Computed values

Formula; Symmetry; Theory; Result
cubic TiCoIrIn; F-43m; r2SCAN; "average Bader volume per Ti atom 9.6 Å³; average Bader volume per Co atom 13.6 Å³; average Bader volume per Ir atom 22.3 Å³; average Bader volume per In atom 14.9 Å³"
cubic Cu6FeO8; Fm-3m; r2SCAN+U; "average Bader volume per Cu atom 13.7 Å³; average Bader volume per Fe atom 7.9 Å³; average Bader volume per O atom 11.5 Å³"
TiO; P-6m2; r2SCAN+U; "average Bader volume per Ti atom 9.5 Å³; average Bader volume per O atom 9.8 Å³"
Li4Au2CdAl; P-4m2; r2SCAN; "average Bader volume per Li atom 3.6 Å³; average Bader volume per Au atom 36.8 Å³; average Bader volume per Cd atom 25.8 Å³; average Bader volume per Al atom 12.1 Å³"
Zr2Pd2Ga3; C2/m; r2SCAN; "average Bader volume per Zr atom 15.2 Å³; average Bader volume per Pd atom 20.5 Å³; average Bader volume per Ga atom 16.2 Å³"
K2CoSi4O10; P-1; r2SCAN+U; "average Bader volume per K atom 20.2 Å³; average Bader volume per Co atom 11.4 Å³; average Bader volume per Si atom 2.8 Å³; average Bader volume per O atom 17.5 Å³"
Ca4AgGa3; Pmm2; r2SCAN; "average Bader volume per Ca atom 16.2 Å³; average Bader volume per Ag atom 37.3 Å³; average Bader volume per Ga atom 36.0 Å³"
hexagonal KMo3S3; P63/m; r2SCAN; "average Bader volume per K atom 21.4 Å³; average Bader volume per Mo atom 14.1 Å³; average Bader volume per S atom 28.8 Å³"